When monoclinic niobium vanadium sulfide (Nb2VS4) [#11] is calculated with r2SCAN, the volume is 19 Å³ per atom. We ran r²SCAN+rVV10 on trigonal Nb3TeI7 [#156] and found that its volume is 32 Å³ per atom. We ran r2SCAN on triclinic GdHf3Ti7PO24 [#1] and found that its volume is 11 Å³ per atom. We ran r2SCAN on PaVSiO7 [P213] and found that its volume is 18 Å³ per atom. We ran r2SCAN on monoclinic vanadium sulfide (V5S8) [#12] and found that its volume is 17 Å³ per atom. When KMoO2 [R-3m] is calculated with r²SCANh, the volume is 13 Å³ per atom. We ran r²SCAN+rVV10 on Na7Ga9S16 [P1] and found that its volume is 21 Å³ per atom. When cubic ordered In1.5Ga0.5O3 [#206] is calculated with r2SCAN, the volume is 12 Å³ per atom.